formula, symmetry, system, expt., theory, result
ordered Si0.5Ge0.5, "R3m, #160", "Bi incorporated on the Ge sublattice (site 3 of 5), 1 in every 20 substituted", -, DFT-PBEsol, lattice parameter along the a axis 3.954 angstrom; lattice parameter c 48.24 angstrom; average distance from the dopant site to its 4 nearest neighbors 2.645 angstrom; relative variation of the volume per atom 1.486 %
GeBi2Sb2Te7, P-3m1, "I substituting for Te (next to 3 Ge and 3 Sb), 1 in 21", -, rev-vdW-DF2, lattice parameter along the a axis 4.390 angstrom; lattice parameter c 23.66 angstrom; average distance from the dopant site to its 6 nearest neighbors 3.262 angstrom; relative variation of the volume per atom 1.214 %
Cd2ZnTe3, "P3m1, #156", -, -, DFT-PBE, lattice parameter along the a axis 4.560 angstrom; lattice parameter c 11.21 angstrom
GaN (gallium(III) nitride), "P63mc, #186", "ε_biaxial = +3.6%, strain plane (0001)", "unstrained GaN (hexagonal, P63mc): a = 3.18, c = 5.17 Å (300 K)", DFT-PBE, lattice parameter along the a axis 3.335 angstrom; lattice parameter c 5.156 angstrom